Computed values

Fe2AgGa3 (space group P4/mmm) (spins alternating (110) planes) was studied in HSE, where its density of states N(E) averaged over approximately E_F ± 0.4 eV equals 0.299 states/eV per atom and its maximum atom-resolved spin moment equals 3.016 μ_B.